DFT results

With r2SCAN, we obtain for an O atom (bonded to 1 In, 1 Ga and 2 Zn; 3.45 Å from the defect) at an O vacancy holding one H (charge -1; as H on metal; the missing O was bonded to 1 In, 1 Ga and 2 Zn; nearest metals Zn at 1.7 Å, Zn at 1.8 Å, Ga at 1.8 Å, In at 2.6 Å and Zn at 3.3 Å) in amorphous InGaZnO4 (cooled at 270 K/ps) (remark: not checked against measurements; a learned potential made the glass; it may ionize in a larger cell; metals trap two of the electrons, and in HSE06 such forms are almost never as stable as charge +1; without the cell's charged background, about 0.2 eV higher per unit of positive charge; with the core hole its sign may differ) an initial-state O 1s binding-energy shift (relative to its element's mean in the defect-free film) of 0.17 eV and an initial-state O 1s binding-energy shift (relative to the same atom without the defect) of -0.19 eV.